GGA-PBE gives ordered Ta1.5Nb0.5CrN3 [Pm] (no spin) a volume per atom of 10.7 Å³ per atom. revPBE gives TiW [Cmmm] (-2% biaxial strain in the (001) plane) a lowest q = 0 optical phonon frequency ν_opt (minus sign if imaginary) of 151.6 cm-1. r²SCAN predicts that ordered Ta0.5Nb0.5Al3 [C2/m] (+0.8% uniaxial strain along [001]) has a longest Ta bond length in the first coordination shell of 2.885 Å and an avg. transverse strain εT of -0.128 %. HSE06@PBE predicts that SbOF (antimony(III) oxide fluoride) [P2_1/c] has a calculated lowest direct band-gap energy E_dir of 4.009 eV. AM05 gives ScCu2InO4 [C2/m] (-2.25% biaxial strain in the (001) plane) a calculated band gap Eg of 1.26 eV. r²SCAN predicts that Na2SrGeS4 [I-42m] (-1.5% uniaxial strain along [001]) has an avg. transverse strain εT of 0.396 %. rVV10 gives AlB3N2As2 [Pmm2] a lowest q = 0 optical phonon frequency ν_opt (minus sign if imaginary) of -207.0 cm-1. r²SCAN predicts that Cd3MnO4 [Pm-3m] (remark: not the ground state) has a N(EF) of 0.068 states/eV per atom, a spin polarisation of the electronic states near the Fermi level of 87.93 % and a largest local spin magnetic moment μ_spin of 4.574 μB. When unstrained AgCl (Fm-3m) is measured, the electronic permittivity is 3.97 (low temperature). When unstrained AgCl (face centered cubic, Fm-3m) is measured, the refractive index is 2.07 (at 600 nm). GGA-PBE gives rock-salt silver monochloride [Fm-3m] (-2% biaxial strain in the (111) plane) a lowest q = 0 optical phonon frequency ν_opt (minus sign if imaginary) of 91.79 cm-1, a one-third of the trace of the high-frequency dielectric tensor of 4.991, a long-wavelength refractive index n∞ averaged over polarisation directions of 2.234 and a birefringence Δn (ne − no) of 0.036. PBE+D4+U gives ordered CuGaS1.5Se0.5 [C2] a volume per atom of 19.2 Å³ per atom. PBEsol+D3(BJ) gives In5P2As3 [Imm2] (remark: doubtful: it includes the strain energy of another functional's geometry) a heat of formation of -0.13 eV/atom. HSE06@PBE predicts that ordered Mg0.5Zn0.5H2O2 [P2/m] (-2.4% biaxial strain in the (100) plane) has a calculated lowest direct band-gap energy E_dir of 5.369 eV. vdW-DF-cx gives TiCaO2Cl2 [Pmm2] a calculated lowest direct band-gap energy E_dir of 1.427 eV. rev-vdW-DF2 predicts that AlBNAs [P3m1] (remark: without LO-TO splitting) has a highest phonon wavenumber at q = 0 (without LO–TO splitting) of 1068 cm-1. revPBE gives Cu2TaZr [P4mm] (at 2 GPa) a calculated band gap Eg of 0.00 eV. SevenNet-l3i5+D3(BJ) (machine-learned potential) gives B4N3As [P-6m2] (remark: doubtful: it relaxed to a cell whose proportions differ from the given one's by over 8%) a volume per atom of 9.7 Å³ per atom. r²SCAN predicts that GaPO4 [I-4] (remark: without LO-TO splitting) has a highest phonon wavenumber at q = 0 (without LO–TO splitting) of 1063 cm-1. GGA-PBEsol predicts that ordered ZnS0.5Se0.5 [P3m1] has a volume per atom of 20.8 Å³ per atom. GGA-PBEsol gives Mg3SeTe2 [Imm2] a volume per atom of 30.8 Å³ per atom. HSE gives an ultrathin sheet of BN (boron nitride) (+2.4% biaxial strain in its plane) an IP of 6.65 eV. GGA-PBEsol gives NbMo3 [P2/m] a N(E) within ~0.2 eV of EF of 0.497 states/eV per atom, a ⟨vF⟩ of 7.342 10⁵ m/s, a free-carrier plasma energy averaged over all directions of 7.695 eV and an orientationally averaged ρλ figure of merit of 7.556 10⁻¹⁶ Ω m². GGA-PBEsol predicts that BaPbSn2O6 [P4/mmm] has a lowest q = 0 optical phonon frequency ν_opt (minus sign if imaginary) of -82.88 cm-1 and a one-third of the trace of the high-frequency dielectric tensor of 5.429. GGA-PBEsol gives theta-Al2O3 [C2/m] a minimum first-shell distance around O of 1.762 Å and a longest O bond length in the first coordination shell of 2.000 Å. r²SCAN gives Sn2Ag3Au3 [Pmm2] (remark: doubtful: it includes the strain energy of another functional's geometry) a heat of formation of 0.08 eV/atom.